InGa2Al2AsP4 in Cm was studied in WC (remark: doubtful: it includes the strain energy of another functional's geometry), where its mixing energy relative to InGa2Al2As5 and InGa2Al2P5 in the Cm structure equals 4.448 meV atom⁻¹.